DFT results

Compound  Symmetry  System  Theory  Result
TiVCo4Sn2  P4/mmm  SL with (m, n) = (1, 1)  LDA  highest spin magnetic moment among all atomic sites 0.847 Bohr magnetons
Ta2Nb2Si3Ge  Pm  -  GGA-PBEsol  volume 15.9 Å³/atom
ordered Hf0.5Zr0.5  P-6m2  SL with (m, n) = (1, 1)  r²SCAN+SOC  density of states within about 0.4 eV of the Fermi energy 0.874 states/eV per atom
Ti2MoWSe2S2  P3m1  SL with (m, n) = (1, 1)  r²SCAN  volume 15.6 Å³/atom